Computed values

According to DD-PBE0 on HSE06 geometries, a copper substitutional (CuGe) in diamond-cubic Ge (Fd3̄m) (at the measured lattice, charge 0, spin 1/2, about Cs symmetry, nucleus: Ge with 1 Cu at 2.36 Å and 3 Ge at 2.43 to 2.48 Å, 2.36 Å from the atom with the most spin, mean of 2 alike) (remark: probably depends on the cell's size; sensitive to the k-mesh; rough, as it's sensitive to the k-mesh; the isotropic part lacks core polarization) has a ⁷³Ge isotropic HF parameter a of -31.1 MHz and a ⁷³Ge axial hyperfine parameter b (defined by A∥ = a + 2b) of -5.50 MHz.